## NaIn₂I₃ (space group Immm, orthorhombic)
DFT-LDA results
remark: without LO-TO splitting
highest-frequency Γ mode without LO–TO splitting: 147 1/cm

## InAuAs₂ (space group C2/m, monoclinic)
MACE-MPA-0 (machine-learned potential) results
remark: without LO-TO splitting
highest-frequency Γ mode without LO–TO splitting: 203 1/cm

## LaCoPoO₆ (space group P312, trigonal)
r2SCAN meta-GGA results
remark: without LO-TO splitting
highest-frequency Γ mode without LO–TO splitting: 657 1/cm

## In₃GaSe₂S₂ (space group Pm, monoclinic)
SevenNet-0+D3(BJ) (machine-learned potential) results
remark: without LO-TO splitting
highest-frequency Γ mode without LO–TO splitting: 286 1/cm

## RuCuAl₂ (space group Fm3̄m, cubic)
MACE-MPA-0 (machine-learned potential) results
remark: without LO-TO splitting
highest-frequency Γ mode without LO–TO splitting: 321 1/cm

## MgCrO₃ (space group R3̄, rhombohedral)
MACE-MPA-0 (machine-learned potential) results
remark: without LO-TO splitting
highest-frequency Γ mode without LO–TO splitting: 595 1/cm

## MgVI₄ (space group P2/m, monoclinic)
rVV10 results
remark: without LO-TO splitting
highest-frequency Γ mode without LO–TO splitting: 230 1/cm

## Ti₄RuAg (space group P4/mmm, tetragonal)
DFT (PBEsol) results
remark: without LO-TO splitting
highest-frequency Γ mode without LO–TO splitting: 333 1/cm

## CsKAgSb (space group Ama2, orthorhombic)
PET-OMat-S (machine-learned potential) results
remark: without LO-TO splitting
highest-frequency Γ mode without LO–TO splitting: 178 1/cm

## LiTl₂TiCl₆ (space group P3̄m1, trigonal)
DFT (PBEsol) results
remark: without LO-TO splitting
highest-frequency Γ mode without LO–TO splitting: 388 1/cm

## CoPd5 (space group Cmmm)
MEAM (force field) results
remark: without LO-TO splitting
highest-frequency Γ mode without LO–TO splitting: 247 1/cm

## MgGa₂Te₄ (space group I4̄2m, tetragonal)
MACE-MPA-0 (machine-learned potential) results
remark: without LO-TO splitting
highest-frequency Γ mode without LO–TO splitting: 239 1/cm

## Ta3Ni2 (space group I4/mmm)
DFT (PBEsol) results
remark: without LO-TO splitting
highest-frequency Γ mode without LO–TO splitting: 221 1/cm

## Ba₅Sr₂ (space group R3̄m, rhombohedral)
SevenNet-0 (machine-learned potential) results
remark: without LO-TO splitting
highest-frequency Γ mode without LO–TO splitting: 89 1/cm

## V₄Fe₅Al (space group P4/mmm, tetragonal)
DFT (PBEsol) results
remark: without LO-TO splitting
highest-frequency Γ mode without LO–TO splitting: 390 1/cm

## TaV₅W₄ (space group P4/mmm, tetragonal)
PET-MAD-S 1.6 (machine-learned potential) results
remark: without LO-TO splitting
highest-frequency Γ mode without LO–TO splitting: 299 1/cm

## TiPt₂Ga (space group P6₃/mmc, hexagonal)
DFT (PBEsol) results
remark: without LO-TO splitting
highest-frequency Γ mode without LO–TO splitting: 246 1/cm

## LaFAt₂ (space group R3m, rhombohedral)
rVV10 results
remark: without LO-TO splitting
highest-frequency Γ mode without LO–TO splitting: 244 1/cm

## YFeB (space group P4/nmm)
DFT (PBEsol) results
remark: without LO-TO splitting
highest-frequency Γ mode without LO–TO splitting: 585 1/cm

## Ti6WIr5 (space group Cmmm)
PET-OMat-S (machine-learned potential) results
remark: without LO-TO splitting
highest-frequency Γ mode without LO–TO splitting: 321 1/cm

## Sn₂HfF₈ (space group C2/m, monoclinic)
rVV10 results
remark: without LO-TO splitting
highest-frequency Γ mode without LO–TO splitting: 576 1/cm

## HfZrNb₂N₄ (space group P3m1, trigonal)
PET-MAD-S 1.6 (machine-learned potential) results
remark: without LO-TO splitting
highest-frequency Γ mode without LO–TO splitting: 673 1/cm

## Sr2NiGe (space group R3m)
DFT (PBEsol) results
remark: without LO-TO splitting
highest-frequency Γ mode without LO–TO splitting: 216 1/cm

## LuCuO₂ (space group R3̄m, rhombohedral)
DFT (PBEsol) results
remark: without LO-TO splitting
highest-frequency Γ mode without LO–TO splitting: 685 1/cm